amorphous InGaZnO4 (cooled at 270 K/ps), O atom (bonded to 2 In and 1 Ga; 3.04 Å from the defect) at interstitial H (charge -1; as a hydroxyl; nearest metals Ga at 2.3 Å, Ga at 2.8 Å, In at 3.3 Å, In at 3.3 Å and In at 3.6 Å)
functional: DFT (r2SCAN)
remark: such values missed their lab check; a learned potential made the glass; metals trap two of the electrons, and in HSE06 such forms are almost never as stable as charge +1
¹⁷O C_Q: 4.60 MHz
quadrupolar asymmetry: 0.34